{"formula": "isolated Ru adatom on a pseudomorphic Pt monolayer on Ir(111)", "xc": "r²SCAN+rVV10", "remark": "the added element's arrangement is assumed", "distance to the nearest Pt atom (at the easiest hop's saddle) [Å]": 2.48, "height above the clean surface's outermost atom (at the easiest hop's saddle) [Å]": 1.99, "Bader charge (at the easiest hop's saddle) [e]": 0.50, "magnitude of its Hirshfeld spin moment (at the easiest hop's saddle) [μB]": 2.92}